First-principles data

Compound  Space group  Case  Functional  Remark  Result
bare MgO(100)  -  N atom (bonded to C and W, and to Mg of the surface) of intact adsorbed W(NtBu)2(NMe2)2, coverage 0.57 per nm²  PBEsol ΔSCF on r²SCAN+rVV10 geometries  its lab check passed, but had no case like this  core-level N 1s binding energy (from the vacuum level of the adsorbate-free surface, calibrated to one measured line) 402.15 eV
GaN  P63mc, #186  Ti_Ga at the perfect basal screw dislocation, Burgers vector 1/3⟨11-20⟩, line along ⟨11-20⟩, core structure: shuffle set, in the middle of a six-membered ring, one defect per 12.7 Å of line  r2SCAN  -  distance from Ti to its nearest atom (at the core, charge +1) 1.85 Å; Löwdin charge of Ti (at the core, charge +1) 1.30 e; distance of its best site from the core's centre (charge +1) 1.9 Å; excess Voronoi volume of its best site in the clean core (charge +1) 2.1 %
monoclinic HfO2  -  H_i-Nb_Hf associate, charge +1, spin 1/2, about C1 symmetry, nucleus: Nb with 7 O at 2.05 to 2.20 Å and 1 H at 2.33 Å, part of the defect and with the most spin  PBEsol on HSE06 geometries  -  net spin on the atom (in its Voronoi cell) 0.686 electrons
gaseous CoCp(CO)(NMe3)  -  name: carbonyl(cyclopentadienyl)(trimethylamine)cobalt  PBE0-D3(BJ)//ωB97X-D3(BJ)  not checked against measurements; a ground state's spin is unsure  vertical ionization energy 6.15 eV; adiabatic ionization energy 5.73 eV; adiabatic electron affinity (the anion is in loosely held pieces) 0.46 eV